Calculated properties

## t-HfO2 (101) slab in vacuum (P42/nmc, 2 cation layers), indexed on a 3.6 × 3.6 × 5.2 Å cell, with 4 H2O taken up on each face per 45 Å² cell
HSE06 on r²SCAN+rVV10 geometries results
remark: not checked against measurements
energy of the uncleaved crystal above the bulk monoclinic phase (space group P21/c): 154.7 meV per cation